| compound | space group | case | method | result |
|---|---|---|---|---|
| CuNi4Co3 | P3m1 | (10-10) plane strained biaxially by -3%, remaining dimensions unchanged | DFT-PBEsol | electronic density of states near the Fermi level (within about 0.2 eV) 1.071 states/eV per atom; spin polarisation in the vicinity of the Fermi level -70.41 %; largest atomic spin magnetic moment 1.622 μ_B; strain energy 33.74 meV atom⁻¹; mean in-plane stress (negative in compression) -18.43 GPa |
| ordered Hf0.5Zr0.25Ti0.25O2 | Cmm2 | uniaxially strained by -3% along [100] | DFT-PBE | average volume per atom 12.0 Å3/atom |